DFT results

| Formula | Space group | Functional | Result |
|---|---|---|---|
| NbIr | P2<sub>1</sub>/m | r2SCAN meta-GGA | imaginary dielectric function ε<sub>2</sub> (interband only) at 0.5 eV 42; imaginary dielectric function ε<sub>2</sub> (interband only) at 0.75 eV 38; imaginary dielectric function ε<sub>2</sub> (interband only) at 1 eV 31; imaginary dielectric function ε<sub>2</sub> (interband only) at 1.25 eV 31; imaginary dielectric function ε<sub>2</sub> (interband only) at 1.5 eV 28; imaginary dielectric function ε<sub>2</sub> (interband only) at 2 eV 24 |
| Ca<sub>3</sub>Au<sub>4</sub>Al<sub>2</sub> | C2/m | r2SCAN meta-GGA | imaginary dielectric function ε<sub>2</sub> (interband only) at 0.5 eV 76; imaginary dielectric function ε<sub>2</sub> (interband only) at 0.75 eV 58; imaginary dielectric function ε<sub>2</sub> (interband only) at 1 eV 37; imaginary dielectric function ε<sub>2</sub> (interband only) at 1.25 eV 26; imaginary dielectric function ε<sub>2</sub> (interband only) at 1.5 eV 19; imaginary dielectric function ε<sub>2</sub> (interband only) at 2 eV 13 |
| Y<sub>3</sub>Pt<sub>4</sub>Ga<sub>2</sub> | C2/m | r2SCAN meta-GGA | imaginary dielectric function ε<sub>2</sub> (interband only) at 3 eV 11; imaginary dielectric function ε<sub>2</sub> (interband only) at 5 eV 7.4 |
| Bi<sub>2</sub>Pd<sub>3</sub>RhO<sub>8</sub> | P-1 | r2SCAN meta-GGA | imaginary dielectric function ε<sub>2</sub> (interband only) at 0.5 eV 5.3; imaginary dielectric function ε<sub>2</sub> (interband only) at 0.75 eV 3.0; imaginary dielectric function ε<sub>2</sub> (interband only) at 1 eV 2.6; imaginary dielectric function ε<sub>2</sub> (interband only) at 1.25 eV 1.9; imaginary dielectric function ε<sub>2</sub> (interband only) at 1.5 eV 2.4; imaginary dielectric function ε<sub>2</sub> (interband only) at 2 eV 4.7 |
| TaNiB | Cmcm | r2SCAN meta-GGA | imaginary dielectric function ε<sub>2</sub> (interband only) at 0.5 eV 32; imaginary dielectric function ε<sub>2</sub> (interband only) at 0.75 eV 32; imaginary dielectric function ε<sub>2</sub> (interband only) at 1 eV 30; imaginary dielectric function ε<sub>2</sub> (interband only) at 1.25 eV 31; imaginary dielectric function ε<sub>2</sub> (interband only) at 1.5 eV 29; imaginary dielectric function ε<sub>2</sub> (interband only) at 2 eV 23 |
| Mg5ZnIn2 | P63/mmc | r2SCAN meta-GGA | imaginary dielectric function ε<sub>2</sub> (interband only) at 0.5 eV 35; imaginary dielectric function ε<sub>2</sub> (interband only) at 0.75 eV 37; imaginary dielectric function ε<sub>2</sub> (interband only) at 1 eV 50; imaginary dielectric function ε<sub>2</sub> (interband only) at 1.25 eV 36; imaginary dielectric function ε<sub>2</sub> (interband only) at 1.5 eV 38; imaginary dielectric function ε<sub>2</sub> (interband only) at 2 eV 50 |
| YCuSbO | P4/nmm | r2SCAN meta-GGA | imaginary dielectric function ε<sub>2</sub> (interband only) at 0.5 eV 9.5; imaginary dielectric function ε<sub>2</sub> (interband only) at 0.75 eV 8.1; imaginary dielectric function ε<sub>2</sub> (interband only) at 1 eV 4.8; imaginary dielectric function ε<sub>2</sub> (interband only) at 1.25 eV 4.1; imaginary dielectric function ε<sub>2</sub> (interband only) at 1.5 eV 4.2; imaginary dielectric function ε<sub>2</sub> (interband only) at 2 eV 1.4 |
| BaPd<sub>3</sub>Te<sub>2</sub> | C2/m | r2SCAN meta-GGA | imaginary dielectric function ε<sub>2</sub> (interband only) at 0.5 eV 49; imaginary dielectric function ε<sub>2</sub> (interband only) at 0.75 eV 22; imaginary dielectric function ε<sub>2</sub> (interband only) at 1 eV 12; imaginary dielectric function ε<sub>2</sub> (interband only) at 1.25 eV 6.6; imaginary dielectric function ε<sub>2</sub> (interband only) at 1.5 eV 3.9; imaginary dielectric function ε<sub>2</sub> (interband only) at 2 eV 5.5 |
| Sc3Ru2Rh | P4/mmm | r2SCAN meta-GGA | imaginary dielectric function ε<sub>2</sub> (interband only) at 3 eV 12; imaginary dielectric function ε<sub>2</sub> (interband only) at 5 eV 13 |
| Pd<sub>7</sub>SnP<sub>2</sub> | I4/mmm | r2SCAN meta-GGA | imaginary dielectric function ε<sub>2</sub> (interband only) at 0.5 eV 36; imaginary dielectric function ε<sub>2</sub> (interband only) at 0.75 eV 34; imaginary dielectric function ε<sub>2</sub> (interband only) at 1 eV 48; imaginary dielectric function ε<sub>2</sub> (interband only) at 1.25 eV 29; imaginary dielectric function ε<sub>2</sub> (interband only) at 1.5 eV 25; imaginary dielectric function ε<sub>2</sub> (interband only) at 2 eV 16 |
| Sc<sub>2</sub>Rh<sub>5</sub>AuB<sub>2</sub> | P4/mbm | r2SCAN meta-GGA | imaginary dielectric function ε<sub>2</sub> (interband only) at 3 eV 14; imaginary dielectric function ε<sub>2</sub> (interband only) at 5 eV 10 |
| ScZrPd<sub>2</sub>Sn<sub>2</sub> | R3m | r2SCAN meta-GGA | imaginary dielectric function ε<sub>2</sub> (interband only) at 3 eV 15; imaginary dielectric function ε<sub>2</sub> (interband only) at 5 eV 9.6 |
| NbNiAu | C2/m | r2SCAN meta-GGA | imaginary dielectric function ε<sub>2</sub> (interband only) at 3 eV 22; imaginary dielectric function ε<sub>2</sub> (interband only) at 5 eV 9.7 |
| Pd₆AlBi | No. 123 | r2SCAN meta-GGA | imaginary dielectric function ε<sub>2</sub> (interband only) at 3 eV 13; imaginary dielectric function ε<sub>2</sub> (interband only) at 5 eV 5.6 |
| Pd<sub>8</sub>Te | I4/mmm | r2SCAN meta-GGA | imaginary dielectric function ε<sub>2</sub> (interband only) at 0.5 eV 112; imaginary dielectric function ε<sub>2</sub> (interband only) at 0.75 eV 92; imaginary dielectric function ε<sub>2</sub> (interband only) at 1 eV 62; imaginary dielectric function ε<sub>2</sub> (interband only) at 1.25 eV 44; imaginary dielectric function ε<sub>2</sub> (interband only) at 1.5 eV 31; imaginary dielectric function ε<sub>2</sub> (interband only) at 2 eV 18 |
| Ca<sub>2</sub>Pd<sub>3</sub>Ga<sub>4</sub>Ge | P-4m2 | r2SCAN meta-GGA | imaginary dielectric function ε<sub>2</sub> (interband only) at 0.5 eV 86; imaginary dielectric function ε<sub>2</sub> (interband only) at 0.75 eV 59; imaginary dielectric function ε<sub>2</sub> (interband only) at 1 eV 45; imaginary dielectric function ε<sub>2</sub> (interband only) at 1.25 eV 23; imaginary dielectric function ε<sub>2</sub> (interband only) at 1.5 eV 17; imaginary dielectric function ε<sub>2</sub> (interband only) at 2 eV 14 |